GGA-PBEsol run on rock-salt PbTe, lead-site ruthenium, 1/16 substitution (remark: doubtful: two programs disagree under PBEsol) finished: substitution energy E_sub = 2.70 eV
EAM (force field) run on CoAg₃Al₃ (space group R3m) finished: c44 = 31.31 GPa, Voigt-Reuss-Hill Poisson ratio ν_VRH = 0.351, longitudinal sound velocity vl (polycrystalline) = 4.803 km/s, transverse sound velocity vt of the polycrystalline aggregate = 2.303 km/s, θD from the mean sound velocity = 306.2 K
r2SCAN meta-GGA run on La₄InGe (space group P2₁/m), lanthanum-site barium (next to 2 Ge and 1 In), 1/16 substitution finished: unit-cell parameter a = 6.084 Å, lattice parameter b = 7.171 Å, c = 9.052 Å, average distance from the dopant site to its 3 nearest neighbors = 3.300 Å, change in average atomic volume = 1.842 %
EAM (force field) run on TaPt₄ (space group I4/m) finished: c44 = 58.31 GPa, Voigt-Reuss-Hill Poisson ratio ν_VRH = 0.440, longitudinal sound velocity vl (polycrystalline) = 3.503 km/s, transverse sound velocity vt of the polycrystalline aggregate = 1.145 km/s, θD from the mean sound velocity = 155.0 K
AM05 run on ordered LaNi₂Ge₀.₅Si₁.₅ (space group P4̄m2), neutral nickel vacancy (site 1 of 3), 30-atom cell, μi = μi(pure element) (remark: doubtful: it includes the strain energy of another functional's geometry) finished: formation energy E_f = 1.86 eV
HSE06 hybrid DFT run on RuRh₅Pd₂ (space group I4/mmm), neutral palladium on the rhodium site (next to 4 Pd, 6 Rh and 2 Ru), 32-atom host supercell finished: density of states within about 0.4 eV of the Fermi energy = 0.948 states/eV per atom
GGA-PBEsol run on Cs₂NaTiF₆ (space group Fm3̄m), (110) surface plane, film thickness 9.3 Å finished: specific surface energy = 0.33 J/m^2
optB88-vdW run on NbMoSn4 (space group I4/mcm) finished: density of states within about 0.4 eV of the Fermi energy = 0.606 states/eV per atom
PET-MAD-S 1.6 (machine-learned potential) run on Sn3Ge2Si7 (space group Cm) finished: ΔHf = 0.11 eV per atom
GGA-PBEsol run on LiTaCoAl (space group F4̄3m), (110) surface plane, film thickness 12.5 Å finished: calculated band gap = 0.00 eV
GLLB-SC run on MgGa₂SeSTe₂ (space group P1) finished: reciprocal of the direction-averaged inverse hole effective mass = 0.839 mₑ
vdW-DF2 run on LaIrPdAs₂ (space group P4/nmm) finished: density of states within about 0.4 eV of the Fermi energy = 0.462 states/eV per atom
GGA-PBEsol run on Zr₂TiGeO₈ (space group C2/m), neutral zirconium vacancy, 36-atom cell, μi = μi(pure element) finished: formation energy E_f = 15.58 eV
r2SCAN meta-GGA run on MgYNiCu (space group F4̄3m), (110) surface plane, film thickness 9.2 Å finished: specific surface energy = 1.08 J/m^2
GGA-PBEsol run on V3Al (space group Pm-3n), Ir substituting for Al, 1 in 8 finished: substitution energy E_sub = -1.89 eV
SevenNet-0 (machine-learned potential) run on VCr₂CoRh₄ (space group I4/mmm) finished: volume = 13.3 A^3/atom
PBEsol+D3 run on ordered Mg₀.₅Hg₀.₅Se₀.₂₅S₀.₇₅ (space group Pm) (remark: doubtful: it includes the strain energy of another functional's geometry) finished: mixing enthalpy with respect to Pmn21 MgHgSe₂ and Pmn21 MgHgS₂ = 13.87 meV/atom
HSE06 hybrid DFT run on InGaTe3 (space group P1), neutral Ga-on-In antisite, 30-atom cell, from the pure elements (remark: doubtful: it includes the strain energy of another functional's geometry) finished: formation energy E_f = 0.06 eV
GGA-PBEsol run on Zr₂MoB₆ (space group P6/mmm), zirconium-site titanium, 1/12 substitution (remark: doubtful: the cells may be in different spin or electronic states, so their differences needn't come from the stated change) finished: net spin magnetic moment per cell = 2.505 μ_B
r2SCAN meta-GGA run on MgLaNi₂P₂ (space group P3̄m1), magnesium-site zinc, 1/4 substitution finished: substitution energy E_sub = 0.78 eV
r2SCAN meta-GGA run on Ba₂VO₄ (space group I4/mmm), (001) surface plane, film thickness 13.3 Å finished: mean nearest-neighbour (NN) spacing = 2.155 Å, z_max − z_min of the slab's atomic positions = 10.26 Å, minimum distance between any two atoms = 1.849 Å
r2SCAN+D3(BJ) run on ordered Ga₀.₇₅Al₀.₂₅As₀.₁₂₅Sb₀.₈₇₅ (space group P3m1) finished: calculated HOMO-LUMO energy gap ΔEHL = 0.000 eV
HSE06 hybrid DFT run on K₂PtTeSe (space group C2/m) finished: calculated band gap = 1.72 eV
r2SCAN+D3(BJ) run on IrSF (space group P3m1), free-standing 2D crystal, number of layers: 2 (remark: doubtful) finished: E_vac − E_CBM = 3.84 eV
DFT-LDA run on ordered PbS₀.₆Te₀.₄ (space group R3̄m), (010) surface plane, film thickness 6.5 Å finished: WF = 4.56 eV
DFT-LDA run on BaAg₁₀Zn₂ (space group P1̄) finished: density of states within about 0.4 eV of the Fermi energy = 0.327 states/eV per atom
HSE06 hybrid DFT run on Ir (space group R3̄m), (112̄0) surface plane, film thickness 10.8 Å finished: calculated band gap = 0.00 eV [experiment: bulk Ir (fcc, Fm-3m): band gap = 0 eV (a metal, no gap)]
PBEsol+SOC run on h-WO₃ (space group P6₃/mcm), neutral tungsten vacancy, 24-atom host supercell finished: net spin magnetic moment per cell = 3.939 μ_B, largest on-site spin moment = 0.796 μ_B, magnitude of the largest atomic orbital magnetic moment = 0.007 μ_B
optB88-vdW run on 2H-TaSe2 (space group P63/mmc), Au substituting for Ta, 1 in 8 (remark: doubtful: it includes the strain energy of another functional's geometry) finished: substitution energy E_sub = 2.87 eV
r2SCAN meta-GGA run on LaPtAs (space group P6̄m2), (112̄0) surface plane, film thickness 6.5 Å finished: density of states within about 0.2 eV of the Fermi energy = 0.339 states/eV per atom
r2SCAN meta-GGA run on Au₆Zn₈Sn (space group R3̄), zinc-site cobalt (6-fold site), 1/16 substitution finished: density of states within about 0.4 eV of the Fermi energy = 0.369 states/eV per atom, spin polarization around the Fermi energy = -28.97 %, net spin magnetic moment per cell = 1.976 μ_B, largest on-site spin moment = 2.003 μ_B
HSE06 hybrid DFT run on TaVO₅ (space group Pnma), oxygen-site arsenic (site 1 of 4), 1/20 substitution (remark: doubtful: differences from other cells or methods may come from unequal k-meshes, smearings or other settings) finished: calculated maximum bandgap in the neighbourhood of the Fermi energy = 1.500 eV, net spin magnetic moment per cell = 0.000 μ_B, largest on-site spin moment = 0.000 μ_B